- CaMg2(PO4)2 (space group P-3, trigonal): r2SCAN average frequency weighted by the Ca partial VDOS 204 cm^-1, average frequency weighted by the Mg partial VDOS 353 cm^-1, average frequency weighted by the P partial VDOS 650 cm^-1, average frequency weighted by the O partial VDOS 507 cm^-1
- fluoborite (Mg3(BO3)F3): r2SCAN electron polaron coupling constant α 2.48, stabilisation energy of the electron polaron 207 meV, electron polaron effective mass 0.84 mₑ, Fröhlich electron-phonon coupling parameter for holes 18.1, ⟨ħω_LO⟩ 80 meV